Calculated properties

[PBEsol] Na2BaZn [P4mm]: total magnetic moment per atom = 0.00 μB/atom
[r²SCAN] Sr2UN3Br [P4/nmm]: total magnetic moment per atom = 0.00 μB/atom